Computed values

Ga dangling bond (backed by two As and one O) with added Cl near the interface of Al2O3 on Ga-terminated GaAs(001), 0.5 Å into the GaAs from interface 2, the lower cation-terminated (001) face of GaAs against Al2O3 | HSE06 (remark: one site in one model; the site was built around H, so may be tight; a lower structure may be missing; not checked against measurements) | binding energy of Cl relative to a free Cl atom (positive if bound), charge state 0 before and after binding 3.63 eV | binding energy of Cl in the p-type limit (E_F at the GaAs VBM, free-atom reference, positive if bound) 2.77 eV | BE w.r.t. free Cl atom (positive = bound, midgap E_F in GaAs) 3.39 eV | binding energy relative to an isolated Cl atom with the Fermi level at the conduction band minimum of GaAs (positive = bound) 3.44 eV